Calculated properties

We ran HSE06 on r²SCAN geometries on a Ga atom (bonded to 4 O; 3.60 Å from the defect) at interstitial H (charge +1; as a hydroxyl; nearest metals Ga at 2.4 Å, Zn at 2.7 Å, Zn at 2.9 Å, Zn at 2.9 Å and Ga at 3.1 Å) in low-density a-InGaZnO₄ model with ρ = 5.24 g·cm⁻³ (remark: such values missed their lab check; a learned potential made the glass; the sign means little, as η is near 1) and found that its C_Q (e²qQ/h) of ⁷¹Ga is -10.6 MHz.
We ran transition-state theory on ωB97M-V//r²SCAN+rVV10 on the reaction O-H* + MoO2Cl2 → O-MoO2Cl* + HCl at a full inhibitor layer of acetylacetone (enol) (bound by Hacac → C5H7O2* + H*; 0.7 per nm²) on amorphous SiO₂ surface with an OH density of 4.1 nm⁻² (in-plane cell area 1.45 nm², pressure of the gas 10 Pa) (remark: not checked against measurements; one patch of a glass that a learned potential made; the slab has a lower form; with estimated vibrations) and found that its lg(r_net / s⁻¹) per site, competing pathways excluded, T = 250 °C is 0.9, its lg(r_net / s⁻¹) per site, competing pathways excluded, T = 400 °C is 0.7 and its lg(r_net / s⁻¹) per site, competing pathways excluded, T = 550 °C is 0.5.
We ran PBEsol ΔSCF on r²SCAN+rVV10 geometries on an F atom (bonded to C; F-C 1.37 Å; one of 4 alike) of intact adsorbed hexafluorobutadiene on bare CoSi2(111), ending in a Si-Co-Si trilayer (coverage 0.91 per nm²) (remark: its lab check passed, but had no case like this; at best metastable, as a reacted form is lower) and found that its binding energy Eb of the fluorine 1s level with respect to the Fermi energy after calibration to one experimental line is 685.94 eV.
We ran rev-vdW-DF2 on CH3C(C)CH adsorbed on Ru(0001) and found that its net Bader charge of the adsorbate is -0.77 e, its ΔΦ upon adsorption (1 adsorbate per 1.02 nm²) is -0.53 eV and its highest-frequency harmonic mode of the adsorbate is 3023 cm^-1.
When the reaction CHCC* → CCC* + H* on Al/Co-terminated CoAl(110) is calculated with RPBE//rev-vdW-DF2 (remark: the program warned about an electronic state), the transition-state energy relative to the adsorbed reactant is 0.69 eV.
When the gas-phase ion-pair formation e⁻ + SiH2(NHMe2) → SiH(NHMe2)⁺ + H⁻ + e⁻ is calculated with ωB97M-V//ωB97X-D3(BJ) (remark: not checked against measurements), the thermochemical onset at 0 K is 8.52 eV.
We ran LDA on antipolar orthorhombic Pbca Hf₀.₅Zr₀.₅O₂ with 1.56% uncompensated O vacancies on the O sites (0 GPa, Hf₁₆Zr₁₆O₆₃ quasirandom supercell, single configuration) (remark: not checked against measurements) and found that its min(apc, bpc, cpc) is 4.968 Å, its intermediate edge length of the pseudocubic cell is 5.006 Å and its max(apc, bpc, cpc) is 5.194 Å.
We ran transition-state theory on r²SCAN+rVV10 on a single Cu adatom at an In-substituted A-type step of Cu(111), with every second edge atom replaced by In (remark: this method missed its lab check on barriers; the adatom is metastable, as it's lower once it enters or rearranges the surface; the added element's arrangement is assumed; only a scale, as the barrier is under 3 kT) and found that its per-path rate constant for adatom hopping on the terrace at 25 °C is 1.8e+11 s⁻¹, its per-path rate constant for adatom hopping on the terrace at 100 °C is 3e+11 s⁻¹, its per-path rate constant for adatom hopping on the terrace at 250 °C is 5.1e+11 s⁻¹ and its per-path rate constant for adatom hopping on the terrace at 400 °C is 6.9e+11 s⁻¹.